First-principles data

Compound, Symmetry, Case, Theory, Result
CdInSbSe, R3m, "(11-20) surface, 9.0 Å film", r²SCAN, calculated minimum vertical band gap 1.455 eV
antifluorite Na2Se, Fm-3m, -, evGW0@r²SCAN, calculated widest band gap in the vicinity of the Fermi level 3.816 eV; calculated energy gap between occupied and unoccupied states 3.816 eV